{"formula": "formation of CH₂* and O* from HCHO* on the Ir(111) slab with EtCp preadsorbed at a surface density of 1.9 nm⁻²", "case": "cell cross-section 1.61 nm^2", "xc": "rev-vdW-DF2", "remark": "this method missed its lab check on clean surfaces' barriers; the clean surface's cell may differ in width", "ΔΔE_TS (covered − clean, each vs. gas phase) [eV]": 0.06}
{"formula": "(CH₃)₃CNH₂* → (CH₃)₃CNH* + H* on Mo(110) precovered with 2.9 (CH₃)₃CN/nm²", "case": "cell cross-section 1.75 nm^2", "xc": "rev-vdW-DF2", "remark": "this method missed its lab check on clean surfaces' barriers; the clean surface's cell may differ in width", "ΔΔE_TS (covered − clean, each vs. gas phase) [eV]": 1.10}